DFT results

Task: estimate the r²SCAN result for Ba₃Mg₃Al₈ (space group Immm).
Answer: ε_1 at 633 nm -0.86 and imaginary permittivity ε″ at 633 nm 28

Q: What does r2SCAN+rVV10 give for Ni3MnTe8 (space group C2/m)?
A: The maximum local spin magnetic moment μ_spin within a sphere is 3.47 μB.